formula & symmetry & functional & resistivity at 300 K [μΩ cm] & experimental value \\
\hline
YbCu$_2$Si$_2$ & #139 & DFT (r2SCAN) & 8.4 & - \\
Ta$_2$AlC MAX phase & - & DFT (PBEsol) & 13.1 & resistivity 25.6 μΩ cm (ceramic) \\
KAlSn & #129 & DFT (r2SCAN) & 59.8 & - \\
RbAuZn & #129 & DFT (PBEsol) & 20.8 & - \\
Li2Al3Sn & P4/mmm & DFT (PBEsol) & 9.1 & - \\
γ2′-AuCd & - & DFT (PBEsol) & 6.3 & - \\
LaNi2B2C & I4/mmm & DFT (r2SCAN) & 16.9 & - \\
Y2CoRuGa & Imm2 & DFT (PBEsol) & 46.3 & - \\
TcGe & #198 & DFT (PBEsol) & 68.9 & - \\
YNi2Ge2 & I4/mmm & DFT (PBEsol) & 22.1 & - \\
PtTl & #194 & DFT (r2SCAN) & 6.6 & - \\
Ti$_3$SnB$_4$ & #187 & DFT (PBEsol) & 12.5 & - \\
ordered RhGa$_{0.5}$Al$_{0.5}$ & #123 & DFT (PBEsol) & 7.5 & - \\
Cu$_6$Sb & #123 & DFT (PBEsol) & 7.3 & - \\
ThCr2Si2-type LaCo$_2$Si$_2$ & #139 & DFT (PBEsol) & 18.2 & - \\
LaCuSi & P-6m2 & DFT (r2SCAN) & 63.3 & - \\
KSn$_2$ & #194 & DFT (r2SCAN) & 41.8 & - \\
Ti$_3$N$_2$H & #71 & DFT (r2SCAN) & 26.9 & - \\
SrPdH$_2$ & #127 & DFT (r2SCAN) & 26.6 & - \\
LaYBi$_2$ & #166 & DFT (PBEsol) & 27.4 & - \\
Lu$_2$RuZn & #225 & DFT (r2SCAN) & 15.9 & - \\
CaN2 & I4/mmm & DFT (PBEsol) & 15.0 & - \\
BaRhH$_2$ & #123 & DFT (r2SCAN) & 5.8 & - \\
MgZr$_2$ON$_2$ & #139 & DFT (PBEsol) & 17.0 & - \\